DFT results

Within OFR2, Ni substituting for Pt in Fe2Pt (Fd-3m) (1 in 8) is found to have a density of states within about 0.4 eV of the Fermi level of 0.726 states/eV per atom, a spin polarisation near the Fermi level of -7.73 %, a net spin moment of the cell of 43.81 μB and a largest spin moment on one atom of 2.562 μB.

Substitutional Te on the Se site in hexagonal YTlSSe (No. 186) (on 1 of 8 sublattice sites) was studied in r2SCAN, where its substitution energy equals 0.86 eV.

V6TeSe (Pm-3) was studied in PBEsol, where its longitudinal speed of sound in a polycrystal equals 6.594 km/s, its transverse speed of sound in a polycrystal equals 3.746 km/s and its elastic Debye temperature equals 520.5 K.

Within vdW-DF-cx, orthorhombic Cr2Co3Ni3 (No. 69) (remark: doubtful) is found to have a net magnetic moment of 0.18 μB/atom.

Br substituting for C (site 1 of 2) in W2C (P-31m) (1 in 9) was studied in LDA, where its density of states within about 0.4 eV of the Fermi level equals 0.547 states/eV per atom.

Within r2SCAN+D3(BJ)-ATM, a neutral missing As atom in tetragonal KNa2AsS4 (No. 121) (supercell of 32 atoms) is found to have a net spin moment of the cell of 1 μB and a largest spin moment on one atom of 0.144 μB.

A (100)-oriented surface of tetragonal K2CdSiTe4 (No. 121) (film 12.7 angstroms in thickness) was studied in PET-OMAD-S (machine-learned potential), where its surface energy equals 0.17 J/m2.

A film, in (110) orientation, of ScZrPtPd (~9 Å thick, outermost Pd replaced by Ni) was studied in PBEsol, where its mean distance to the nearest neighbour equals 2.629 Å, its height between the outermost atoms equals 7.208 Å and its distance from a replaced site to the nearest atom of the rest of the film equals 2.508 Å.